Computed values

| crystal | space group | theory | theoretical minimum direct energy gap [eV] |
|---|---|---|---|
| ordered Mg0.4Cd0.6Se | R-3m, No. 166 | DD-r2SCANH | 1.583 |
| MgCuP | F-43m | TASK | 1.851 |
| Be2HgZnTe4 | Pmm2, No. 25 | LDA (VWN) | 1.133 |
| Mg3Zr2TiN6 | C2/m, No. 12 | HSEsol+SOC | 2.394 |